First-principles data

1. Sn2Ge [Cc]: r²SCAN formation energy 0.03 eV/atom
2. B₂Co₉Si₄ [I4̄2m]: r²SCAN formation energy -0.34 eV/atom
3. OsTcTe₄ [P2₁/c]: r²SCAN largest atomic moment 0.88 μB, magnetisation 0.08 T, size of the spin polarisation at Fermi level 87 %, lead of parallel spins over the best other order 5 meV per magnetic atom
4. MgIn2S4 [Imma]: r²SCAN density 4.07 g/cm³, energy above competing phases -7 meV/atom, cohesive energy 3.66 eV/atom [experiment: MgIn2S4 (spinel, Fd-3m): density = 4.132 g/cm³ (X-ray density)]
5. O₇Ru₂W [Pc]: r2SCAN+rVV10 magnetic moment 0.00 μB/atom
6. AlGaHf₂Mn₆Nb₂ (101̄0) [P3m1]: r²SCAN surface energy 2.22 J/m2
7. N₇O₃Sc₉ [Cm]: HSE06 computed least direct gap 1.78 eV
8. LaGeSe3 [P21/c], no spin: r2SCAN+rVV10 density 5.61 g/cm³, cohesive energy 4.62 eV/atom
9. Mn₆Nb₂SnTi₄ [R3̄m]: r²SCAN formation energy -0.11 eV/atom
10. InN₆W₂Y [C2], spin-paired calculation: r²SCAN density 7.65 g/cm³, cohesive energy 5.77 eV/atom, states at Fermi level 0.059 per eV per atom
11. BH₃HgTe [P3₁]: HSE06 with spin-orbit coupling computed band gap 3.01 eV
12. spinel cadmium chromite: r2SCAN+U formation energy -2.12 eV/atom
13. Cm₆NiAs₂ [P6̄2m]: r²SCAN shear modulus 32 GPa, Young's modulus 82 GPa
14. CuGa [R3̄m]: the learned potential PET-MAD, at its own relaxed structure and not DFT's volume in a learned potential, at its own relaxed structure 14.70 Å³ per atom, formation energy in a learned potential, at its own relaxed structures 0.003 eV per atom, energy above rivals in a learned potential, at its own relaxed structures 121 meV per atom
15. Al₂As₃In [Imm2]: r²SCAN formation energy -0.54 eV/atom
16. MgMn3CoNi3 [P4/nmm]: r²SCAN shear modulus 94 GPa, Young's modulus 234 GPa